We ran AM05 on the (10-10) MgCd2Zn3S6 surface in No. 157 (film 11.7 angstroms in thickness) and found that its calculated smallest direct gap is 2.471 eV.
We ran HISS on Ga3BN3P in No. 156 and found that its calculated smallest direct gap is 1.974 eV.
We ran PBEsol on the (001) face of Y2Se3 (yttrium sesquiselenide) in No. 70 (film 6.0 angstroms in thickness) and found that its calculated smallest direct gap is 1.676 eV.
When the (010) RbHgF2Br surface in No. 11 (film 4.8 angstroms in thickness) is calculated with HSE06, the calculated smallest direct gap is 4.059 eV.
When the (11-20) LiLa2TaO6 surface in No. 148 (film 5.7 angstroms in thickness) is calculated with PBEsol, the calculated smallest direct gap is 3.779 eV.
We ran optB86b-vdW on the (100) surface of Pb3CdS4 in Imm2 (10.1 Å film) and found that its calculated smallest direct gap is 1.000 eV.
When the (010) InAlS2 surface in No. 46 (film 13.5 angstroms in thickness) is calculated with HSE06, the calculated smallest direct gap is 1.809 eV.
When the (100) In3Ga2P5 surface in No. 5 (film 13.5 angstroms in thickness) is calculated with r2SCAN, the calculated smallest direct gap is 1.547 eV.
We ran r2SCAN on the (010) Ba2CN2I2 surface in No. 12 (film 4.7 angstroms in thickness) and found that its calculated smallest direct gap is 3.743 eV.
When the (001) LiBeN surface in No. 14 (film 11.8 angstroms in thickness) is calculated with HSE06, the calculated smallest direct gap is 2.876 eV.
We ran PBEsol on KCN6O2 in P-1 and found that its calculated smallest direct gap is 2.837 eV.
When a sheet of SnTeS4 in Pmn21 (2 layers) is calculated with LDA, the calculated smallest direct gap is 1.052 eV.